First-principles data

Calculations on In2Ag2MgSr (#164) ([1-100], [0001] shear strain component = +4.5%) with LDA yield an electronic density of states near the Fermi level (within about 0.2 eV) of 0.423 states/eV per atom, a strain energy of 2.704 meV/atom and a shear stress of 0.859 GPa.